Mo (Im-3m), Al on Mo's site at the 1/2⟨111⟩ edge dislocation, Burgers vector 1/2⟨111⟩, line along ⟨112⟩, glide plane (110), one defect per 7.7 Å of line by DFT (PBEsol) (remark: the same calculation in r2SCAN missed its lab check in other metals) -> binding energy to the dislocation (positive if they attract) 0.45 eV
unsupported (-111) nanosheet comprising 2 cationic layers of m-ZrO2 (P21/c), uncapped, lattice free to relax in plane, pre-relaxation areas by one-shot HSE06 on r2SCAN+rVV10 orbitals and geometries (remark: this method missed its lab check; the k-mesh can miss a band edge) -> ionisation energy (from the bulk band edge, mean of both faces) 7.86 eV
the reaction MoI4* + Si* → MoI3* + SiI* on Si-terminated Mo5Si3(110) by rev-vdW-DF2 (remark: this method missed its lab check) -> activation barrier from the separately adsorbed reactants 0.51 eV
F-doped SnO2 (P42/mnm, 1.04% of O sites substituted, 5.7×10²⁰ cm⁻³), periodically repeated neutral dopants, lattice constants fixed at the undoped r2SCAN values by r2SCAN meta-GGA (remark: the same calculation in HSE06 missed its lab check) -> change from spin-orbit coupling in the optical effective mass (undoped host with as many electrons in rigid bands) 0.0 %
Ti(C5Me5)(OMe)3 adsorbed on α-cristobalite SiO2(101) with 4.9 single silanols per nm², 0.61 intact molecules per nm² by r2SCAN+rVV10 -> shortest hydrogen bond (O-H···O, from the surface's H to the acceptor) 1.71 Å, largest change in Ti-O bond length on adsorption 0.096 Å, largest change in Ti-C bond length on adsorption -0.079 Å, largest change in C-O bond length on adsorption 0.033 Å
amorphous InGaZnO_x (In/Ga/Zn molar ratio 1/2/1), Zn atom (neighbours O at 1.91, 1.94, 2.06 and 2.10 Å; nearest metal Zn at 2.77 Å; 3.77 Å from the defect) at interstitial H (charge +1; as a hydroxyl; nearest metals Ga at 2.5 Å, Ga at 2.5 Å, In at 2.6 Å, Ga at 2.9 Å and Ga at 3.3 Å) by HSE06 on r2SCAN geometries (remark: such values missed their lab check; a learned potential made the glass) -> quadrupole coupling C_Q of ⁶⁷Zn -31.8 MHz, field-gradient asymmetry η 0.65
IrO(acac) adsorbed on Ir(111), acac: acetylacetonate by r2SCAN+rVV10//rev-vdW-DF2 (remark: the same calculation in rev-vdW-DF2 missed its lab check) -> formation energy (against Ir(s), CH4(g), H2O(g) and H2(g)) 6.50 eV
interstitial molecular O2 in amorphous gallium zinc oxide (Ga:Zn = 1:2), site beside a cavity, triplet O2 when q = 0, no metal–O bond at either end by HSE06 (relaxed in HSE06) (remark: a learned potential made the glass; not checked against measurements, and a related check on crystals missed; one site in one model; includes a lasting rearrangement of the glass) -> effective correlation energy U -0.26 eV
polar orthorhombic (Pca21) HfO2 with Al on 12.5% of the cation sites and compensating vacancies on 3.12% of the O sites, (111) film at 0% biaxial strain, one quasi-random Hf28Al4O62 cell, single domain, axis 1 the long one and 3 along the polarization as counted from fluorite by DFT (PBEsol) (remark: not checked against measurements; a more distorted form of the stress-free polar phase is lower) -> elastic constant C44 80 GPa, elastic constant C55 48 GPa, elastic constant C66 97 GPa
the aqueous cleavage of the Si-O bond of SiF3-OSi(NH2)3 (a cluster model of silicon oxynitride) by HF2⁻, 3 further explicit waters, etchant at 1 mol/L, associative path by ωB97M-V/SMD//B3LYP-D4 (remark: this method missed its lab check) -> electronic energy of the fourth transition state relative to the separated reactants (Si-O breaks) -102.6 kJ/mol, electronic energy of the fourth intermediate relative to the separated reactants (adduct) -120.8 kJ/mol, electronic energy of the fifth transition state relative to the separated reactants (Si-F forms) -100.0 kJ/mol, electronic energy of the fifth intermediate relative to the separated reactants (adduct) -159.9 kJ/mol, electronic energy of the sixth transition state relative to the separated reactants (4 H transfers) -97.9 kJ/mol, electronic energy of the sixth intermediate relative to the separated reactants (adduct) -124.7 kJ/mol
freestanding (001)-oriented rutile SnO2 (P42/mnm) film 3 cation layers thick, pristine surface by r2SCAN+rVV10 (remark: not checked against measurements) -> spacing between cation layers 1 and 2 (counted from the surface, mean of both faces) 1.504 Å
the reaction (CH3)3CNH2* → (CH3)3CNH* + H* on Si-terminated Mo3Si(110) by optB88-vdW//rev-vdW-DF2 (remark: not checked against measurements) -> reaction energy (each species adsorbed separately) 0.15 eV
Si(100)-(2×1), with one OH and one H on each dimer, and every OH on the same side of the row, etch step (*Si)2(*SiH)Si(OH) + HCl(g) → (*Si)2(*SiH)SiCl + H2O(g) (HCl replacing OH), 1.18 nm² cell by transition-state theory on rev-vdW-DF2//r2SCAN+rVV10 (remark: r2SCAN+rVV10 missed its lab check on barriers) -> log10 of the rate of crossing the barrier in s⁻¹ (from the gas at 1 Torr, per free site, 25 °C) -0.6, log10 of the rate of crossing the barrier in s⁻¹ (from the gas at 1 Torr, per free site, 250 °C) 0.5, log10 of the rate of crossing the barrier in s⁻¹ (from the gas at 1 Torr, per free site, 600 °C) 1.2, log10 of the rate constant of crossing the barrier in s⁻¹ (from the adsorbed state, 25 °C) 1.7, log10 of the rate constant of crossing the barrier in s⁻¹ (from the adsorbed state, 250 °C) 6.2, log10 of the rate constant of crossing the barrier in s⁻¹ (from the adsorbed state, 600 °C) 8.6
an O vacancy in amorphous InGaZnO4 of low density (5.53 g/cm³), mean over O sites bonded to 1 In + 2 Ga by r2SCAN meta-GGA (remark: a learned potential made the glass; not checked against measurements) -> energy relative to the average O site (charge +2) 0.25 eV
Bi-doped Ge (Fd-3m, 6.8×10²⁰ cm⁻³, 1.56 at.% substitutional Bi), neutral dopants on a regular lattice, r2SCAN cell of the dopant-free crystal, SOC off, L valley used for the CBM by LAK on r2SCAN geometries (remark: not checked against measurements) -> number of free electrons per dopant 1
monoclinic HfO2 (P21/c), Zr on Hf's site next to interstitial H, net spin 1 μB at charge 0 and 0 μB at charge -1, in a metastable form at charge 0 by DD-r2SCAN (remark: one charge is never the lowest (negative U); the host also self-traps holes; such barriers missed their lab check, and real ones can be far lower) -> classical capture barrier from the configuration-coordinate curves (hole capture at charge -1) 0.54 eV, Marcus capture barrier (hole capture at charge -1) 0.18 eV
amorphous indium gallium oxide with an atomic In:Ga ratio of 3:1, In atom (with a share of the trapped electrons; neighbours O at 2.07, 2.15, 2.16 and 2.19 Å; nearest metal In at 2.87 Å; 2.19 Å from the defect) at an O vacancy (charge 0; the missing O was bonded to 4 In; nearest metals In at 1.8 Å, In at 2.2 Å, In at 2.3 Å, In at 2.4 Å and Ga at 3.6 Å) by r2SCAN ΔSCF (remark: not checked against measurements; a learned potential made the glass) -> core-level In 3d binding-energy shift (relative to its element's mean in the defect-free film) -0.27 eV
amorphous InGaZnO_x (In/Ga/Zn molar ratio 4/2/3), O atom (bonded to 1 In, 2 Ga and 1 Zn; 2.91 Å from the defect) at interstitial H (charge +1; as a hydroxyl; nearest metals Ga at 2.4 Å, Zn at 2.5 Å, In at 2.5 Å, Zn at 2.7 Å and In at 2.7 Å) by HSE06 on r2SCAN geometries (remark: such values missed their lab check; a learned potential made the glass; the sign means little, as η is near 1) -> quadrupole coupling C_Q of ¹⁷O -2.44 MHz
bare C54-phase TiSi2(001), reaction MoO2Cl2 → MoO2Cl2* (between the inhibitors) at a full inhibitor layer of pyridine (bound by pyridine → C5H4N* + H*; 3.8 per nm²), 1.57 nm² periodic slab model by rev-vdW-DF2//r2SCAN+rVV10 (remark: not checked against measurements; the slab has a lower form) -> reaction energy (from the separated reactants to the adsorbed products) -1.86 eV
pristine W(110), surface W atom (bonded to 10 W, and to O of the adsorbate; 0.1 Å above the adsorbate-free surface's top heavy atom; one of 3 alike) beside intact adsorbed EtCOOH, adsorbate coverage of 0.88 per nm² by RPBE ΔSCF on r2SCAN+rVV10 geometries (remark: its lab check passed, but had no case like this) -> core-level W 4f7/2 binding energy (from the Fermi level, calibrated to one measured line) 31.39 eV, core-level W 4f7/2 binding-energy shift (relative to the substrate's own line) 0.00 eV
CH2N* → CH2* + N* on TiN(100) (N/Ti-terminated) by optB88-vdW//rev-vdW-DF2 (remark: not checked against measurements) -> reaction energy (each species adsorbed separately) 2.06 eV
gaseous Mo(MeCp)2, name: bis(methylcyclopentadienyl)molybdenum by ωB97M-V//ωB97X-D3(BJ) (remark: the singlet is spin-contaminated, so the true gap is probably about twice this) -> electronic energy of the singlet relative to the triplet 0.24 eV
an isolated pair of neutral Cr and Ga atoms, lowest electronic state found, relative to the separate atoms by scalar-relativistic ωB97M-V (remark: not checked against measurements) -> interaction energy (1.2 Å apart) 39.81 eV, interaction energy (1.3 Å apart) 25.82 eV, interaction energy (1.4 Å apart) 16.82 eV, interaction energy (1.5 Å apart) 11.06 eV, interaction energy (1.6 Å apart) 7.313 eV, interaction energy (1.8 Å apart) 2.840 eV
hydrogenated amorphous silicon carbonitride (SiCN:H) with 39% H (modelled as Si36N22C28H54), reaction Si-N + HCl → Si-Cl + H-N of one molecule with one Si-N bond, at one 1.77 Å bond picked as typical, with the attacked Si bonded to 1 N and 3 C, and the leaving N to 3 Si at angles of 113° and 119° to the bond by r2SCAN on r2SCAN+rVV10 geometries (remark: the same calculation in r2SCAN+rVV10 missed its lab check on reaction energies; the glass is a bond-switching model) -> reaction energy (from the free gas and the empty glass, negative if favourable) 0.94 eV
pristine Cu(111), ordered monolayer of the thiol C12H23F3S (R-SH → RS* + ½ H2, R = 12,12,12-trifluorododecyl), molecular coverage 3.64 nm⁻², 1 per periodic cell by BEEF-vdW on rev-vdW-DF2 geometries (remark: not checked against measurements) -> work function of the uncoated surface 4.99 eV
neutral C atom interacting with a neutral Mo atom in vacuum, lowest state found, referenced to the free atoms by scalar-relativistic CCSD(T) (remark: not checked against measurements) -> interaction energy (0.4 Å apart) 1003.9 eV, interaction energy (0.45 Å apart) 726.0 eV, interaction energy (0.5 Å apart) 538.6 eV, interaction energy (0.6 Å apart) 310.7 eV, interaction energy (0.7 Å apart) 181.4 eV, interaction energy (0.8 Å apart) 105.3 eV
aqueous cleavage of the Si-O bond of Si(OH)2-O in the ring Si(OH)2O(Si(OH)2O)2 (a cluster model of strained SiO2) by HF2⁻, with 3 extra explicit water molecules and 1 M etchant, via an associative route by ωB97M-V/SMD//B3LYP-D4 (remark: this method missed its lab check) -> electronic energy of the reactant complex relative to the separated reactants -98.8 kJ/mol, electronic energy of the first transition state relative to the separated reactants (Si-F forms) -48.5 kJ/mol, electronic energy of the intermediate relative to the separated reactants (adduct) -73.7 kJ/mol, electronic energy of the second transition state relative to the separated reactants (Si-O breaks and H transfer) -59.0 kJ/mol, electronic energy of the product complex relative to the separated reactants -91.0 kJ/mol
GaN(0001) having three Ga–NH2 and one Ga–NH3 per four top-layer Ga atoms, with 2.9 Ga–NH2 per nm² then converted to Ga–F, in-plane supercell area: 1.05 nm2 by r2SCAN+rVV10 (remark: the polar slab has an unscreened field) -> number of broken back bonds in the cell 0.0
MoO2Cl2 adsorbed on bare Al(111), coverage 0.91 per nm², intact by r2SCAN+rVV10 (remark: partly dissociated, with a bond stretched by over 18%; at best metastable, as a reacted form is lower in r2SCAN+rVV10; some Bader basins are ill defined) -> net Bader charge on the adsorbate -3.58 e
amorphous indium zinc oxide with an atomic In:Zn ratio of 2:1, In atom (bonded to 5 O; 3.05 Å from the defect) at interstitial H (charge -1; as H on metal; nearest metals Zn at 1.6 Å, In at 2.1 Å, In at 3.1 Å, In at 3.6 Å and Zn at 3.6 Å) by r2SCAN meta-GGA (remark: such values missed their lab check, which had only other elements; a learned potential made the glass; usually not the lowest form at this charge) -> quadrupole coupling C_Q of ¹¹⁵In 246 MHz, field-gradient asymmetry η 0.20
Li2ZnGe (#194), r²SCAN geometry by HSE06 hybrid DFT -> mean Fermi velocity 7.55 ×10⁵ m/s
C on N's site in free-standing monolayer h-BN by HSE06 hybrid DFT (remark: such sites, shapes and spins missed their lab check) -> net spin moment (charge -1) 0.0 μB, distance from the C atom to its nearest neighbour, B (charge -1) 1.46 Å, Bader charge of the C atom (charge -1) -2.64 e